compound & symmetry & method & result \\
\hline
Zn5Sn2S7 & R3m & HSE & average volume per atom 22.8 Å3/atom \\
LiRbGeF6 & P312 & GGA-PBEsol & crystallographic density D_x 3.330 g/cm^3; mean NN distance 1.950 Å; length of lattice vector a 5.174 Å; c-axis length 6.000 Å; average distance from the Ge site to its 6 nearest neighbors 1.820 Å \\